DFT results

[RPBE on rescaled r2SCAN geometries] tantalum mononitride (P6̄m2), freestanding (0001) thin film (t = 1.3 nm), 9 atomic planes, Ta termination on each side, ordered Cl adsorption on the top surface at 6.7 atoms nm⁻² (remark: this method missed its lab check on elements' work functions): mean work function φ (upper and lower surfaces) = 4.46 eV
[HISS] 4H-SiC (P63mc), Ti on Si's site next to a vacancy of Si, on the hexagonal site of Si and the quasi-cubic site of Si, net spin 3 μB at charge -1 and 2 μB at charge -2 (remark: the same atoms are lower as another defect; the spin is unsure; other motions may carry the capture; the carrier moves to other atoms on the way, and a lower barrier may exist; such barriers missed their lab check, and real ones can be far lower): Marcus barrier height for electron trapping at the defect with charge -1 = 0.33 eV
[r²SCAN] amorphous oxide with a metal composition of In:Ga:Zn = 2:3:1, Ga atom (bonded to 4 O; 2.77 Å from the defect) at interstitial H (charge -1; as H on metal; nearest metals Ga at 1.7 Å, In at 1.9 Å, Ga at 2.8 Å, Ga at 3.0 Å and Ga at 3.0 Å) (remark: such values missed their lab check; a learned potential made the glass; usually not the lowest form at this charge): ⁷¹Ga quadrupole coupling constant (C_Q) = -11.7 MHz, η_Q = 0.69
[harmonic transition-state theory on optB88-vdW//rev-vdW-DF2] reaction Al(C2H5)3* → Al(C2H5)2* + C2H5* on Al-terminated γ-TiAl(110) precovered with 8.8 CH3 per nm², cell cross-section 1.37 nm^2 (remark: the same calculation in rev-vdW-DF2 missed its lab check on clean surfaces' barriers; the surface itself rearranges; the layer has a lower arrangement that the search missed; the search may have missed a lower arrangement of the layer; may include a further rebuilding of the surface; the layer is metastable; may be too fast, as any rise to the separated fragments isn't counted): log10(k_f/s⁻¹) at 200 °C = -7.7, log10(k_f/s⁻¹) at 300 °C = -4.5, log10(k_f/s⁻¹) at 400 °C = -2.3
[r2SCAN molecular dynamics] Ru(0001), with a quarter layer of O in hcp hollows (2×2), recoil ejection of O from the surface, O on top of the slab, bound to the surface by 3 O-Ru bonds, kicked 25° off the outward normal along a random unobstructed azimuth, 1.01 nm² lateral cell, 0 K (remark: this method missed its lab check on differences between elements' cohesive energies; a weaker kick sends it skimming sideways, and might free it in the end): minimum recoil energy for ejection = 7.42 eV, ratio of the threshold recoil energy T_th to the fixed-atom removal energy E_rem = 1.24
[HSE] zinc-blende BP (F-43m), Re on B's site: closest rhenium–phosphorus distance, charge state +1 = 2.18 Å, Re off-site displacement, q = +1 = 0.12 Å, closest rhenium–phosphorus distance, charge state 0 = 2.17 Å, Re off-site displacement, q = 0 = 0.03 Å
[LAK ΔSCF on r2SCAN geometries] amorphous In-Ga oxide (In:Ga = 1:2), Ga atom (neighbours O at 1.83, 1.83 and 1.84 Å; H at 1.68 Å; nearest metal Ga at 3.00 Å; 1.68 Å from the defect) at an O vacancy holding two H (charge +2; as one H on metal and a hydroxyl; the missing O was bonded to 3 Ga; nearest metals Ga at 2.0 Å, Ga at 2.1 Å, Ga at 2.3 Å, Ga at 2.8 Å and Ga at 3.1 Å) (remark: not checked against measurements; a learned potential made the glass; without the cell's charged background, about 0.2 eV higher per unit of positive charge): core-electron binding energy shift ΔCEBE of Ga 2p from the Ga mean in the defect-free film = 0.34 eV
[r2SCAN+rVV10] single W adatom on the Cu_0.75Pd_0.25 top layer of Cu(111) (remark: this method missed its lab check on metal adatoms; the added element's arrangement is assumed): E_b of the adatom relative to the free atom (negative = bound) = -3.276 eV
[r2SCAN+rVV10//rev-vdW-DF2] MoOF₄(ads) on Si-precovered Mo(110) with an Si areal density of 10.7 × 10^14 cm⁻², cell cross-section 1.12 nm^2 (remark: the same calculation in rev-vdW-DF2 missed its lab check on clean surfaces): adsorption energy (negative values indicate binding) = -1.21 eV
[r²SCAN] amorphous Ga-Zn-O with Ga:Zn = 1:2, O atom (bonded to 1 Ga and 2 Zn; 3.19 Å from the defect) at interstitial H (charge +1; as a hydroxyl; nearest metals Ga at 2.2 Å, Ga at 2.4 Å, Zn at 2.5 Å, Zn at 2.7 Å and Zn at 2.9 Å) (remark: such values missed their lab check; a learned potential made the glass): ¹⁷O quadrupole coupling constant (C_Q) = 4.08 MHz, η_Q = 0.36
[HSE06 on r2SCAN geometries] amorphous In-Zn-O with In:Zn = 1:2, O atom (bonded to 2 In and 2 Zn at 1.99 to 2.34 Å), defect-free quenched configuration #7 (remark: such values missed their lab check; a learned potential made the glass): ¹⁷O quadrupole coupling constant (C_Q) = 3.76 MHz
[HSE] Si_Ga point defect in suspended monolayer GaTe (remark: a lower bound, as the guest's own compounds aren't counted; not checked against measurements): ΔE_f, neutral charge state, Ga-rich, Si supplied by diamond-cubic Si = 2.05 eV, ΔE_f, neutral charge state, Te-rich, Si supplied by diamond-cubic Si = 1.11 eV